{"formula": "tetragonal lead hafnium niobium oxide (Pb2HfNbO6)", "sg": "P4/mmm", "case": "+4.5% shear strain between [110] and [001]", "xc": "DFT-PBE", "density of states within about 0.2 eV of the Fermi energy [states/eV per atom]": 0.330, "energy relative to the unstrained structure [meV/atom]": 0.815, "σ_shear [GPa]": 1.300}
{"formula": "orthorhombic cobalt silver silicide (CoAgSi2)", "sg": "Pmn2_1", "case": "on the lattice of CoAgGe2", "xc": "DFT (r2SCAN)", "density of states within about 0.2 eV of the Fermi energy [states/eV per atom]": 0.409}
{"formula": "monoclinic hafnium titanium nitride (Hf2Ti3N5)", "sg": "C2/m", "case": "+1% biaxial strain in the (001) plane", "xc": "DFT-PBEsol", "density of states within about 0.2 eV of the Fermi energy [states/eV per atom]": 0.401, "energy relative to the unstrained structure [meV/atom]": 3.554, "half-trace of the in-plane stress tensor (compression negative) [GPa]": 5.721}
{"formula": "HfTi4C2N3", "sg": "R3m", "case": "-1% biaxial strain in the (0001) plane", "xc": "DFT (r2SCAN)", "density of states within about 0.2 eV of the Fermi energy [states/eV per atom]": 0.274, "energy relative to the unstrained structure [meV/atom]": 4.126, "half-trace of the in-plane stress tensor (compression negative) [GPa]": -6.228}
{"formula": "tetragonal calcium indium arsenide (Ca2In3As3)", "sg": "P4mm", "case": "+0.5% uniaxial strain along [110]", "xc": "DFT (LDA)", "density of states within about 0.2 eV of the Fermi energy [states/eV per atom]": 0.282}
{"formula": "beta-brass (CuZn)", "sg": "Pm-3m", "xc": "DFT (LDA)", "density of states within about 0.2 eV of the Fermi energy [states/eV per atom]": 0.237, "average Fermi velocity [10⁵ m/s]": 13.12}
{"formula": "rhombohedral aluminum lead silicide (Al4PbSi)", "sg": "R3m", "xc": "r2SCAN+rVV10", "density of states within about 0.2 eV of the Fermi energy [states/eV per atom]": 0.377}
{"formula": "cubic Li2CuBi intermetallic", "sg": "Fm-3m", "xc": "DFT (LDA)", "density of states within about 0.2 eV of the Fermi energy [states/eV per atom]": 0.331, "average Fermi velocity [10⁵ m/s]": 7.350}